Calculations on CoIrMnGe (F-43m, #216) with PBEsol yield a lowest zone-centre optic mode frequency (negative when imaginary) of 180.4 cm⁻¹.
Calculations on Mg4Ag3Ge (R-3m) with PET-MAD-S 1.6 (machine-learned potential) yield a lowest zone-centre optic mode frequency (negative when imaginary) of 57.13 cm⁻¹.
With PBEsol, we obtain for Pt2Ge3 (P63/mmc) a lowest zone-centre optic mode frequency (negative when imaginary) of 15.01 cm⁻¹.
With LDA, we obtain for Sc2BC2 (I4/mmm, #139) (+1.5% biaxial strain in the (001) plane) a lowest zone-centre optic mode frequency (negative when imaginary) of 210.8 cm⁻¹.
Calculations on Ga3Y5N8 (C222, #21) with PET-OMat-S (machine-learned potential) yield a lowest zone-centre optic mode frequency (negative when imaginary) of -226.8 cm⁻¹.
With SevenNet-l3i5+D3(BJ) (machine-learned potential), we obtain for In2CF2 (R-3m) a lowest zone-centre optic mode frequency (negative when imaginary) of 84.90 cm⁻¹.
With PET-OMat-S (machine-learned potential), we obtain for Al2Cu6Ni3Ir (P3m1, #156) a lowest zone-centre optic mode frequency (negative when imaginary) of 54.86 cm⁻¹.
Calculations on CsTl2TaSe4 (I-42m) with PBEsol yield a lowest zone-centre optic mode frequency (negative when imaginary) of 20.69 cm⁻¹.
With PBEsol, we obtain for HfBi2SnO6 (R3, #146) a lowest zone-centre optic mode frequency (negative when imaginary) of 71.57 cm⁻¹, an average ε_∞ of 7.299 and a polarization-averaged long-wavelength refractive index of 2.702.
Calculations on Nb4Ti (C2/m, #12) with PET-OMat-S (machine-learned potential) yield a lowest zone-centre optic mode frequency (negative when imaginary) of 93.96 cm⁻¹.
Calculations on Pb2Sc2Mg (P4/mbm, #127) with SevenNet-l3i5 (machine-learned potential) yield a lowest zone-centre optic mode frequency (negative when imaginary) of 48.18 cm⁻¹.
With PBEsol, we obtain for WPbO4 (I41/amd, #141) a lowest zone-centre optic mode frequency (negative when imaginary) of 46.63 cm⁻¹, an average ε_∞ of 4.189, a polarization-averaged long-wavelength refractive index of 2.047 and a birefringence (n_e − n_o) of 0.202. Measurements on WPbO4 (I41/a) find an electronic permittivity of 4.3 (single crystal, in the basal plane, 293 K, infrared reflectivity oscillator fit). Measurements on WPbO4 (raspite) find a refractive index of 2.27 (single tabulated value). Measurements on WPbO4 (stolzite, I41/a) find a size of the birefringence of 0.08 (at 589 nm).